{"compound": "RbGaCr2O8", "space_group": "C2/m", "system": "(001) surface, ending in half a plane of Rb over O, from the bulk band edges", "method": "DFT (r2SCAN)", "electron affinity [eV]": 2.94}
{"compound": "alluaudite-type Na3In2(PO4)3", "system": "(010) surface plane, terminated by half a layer of Na2O4 over Na, from the bulk band edges", "method": "DFT (r2SCAN)", "electron affinity [eV]": 2.93}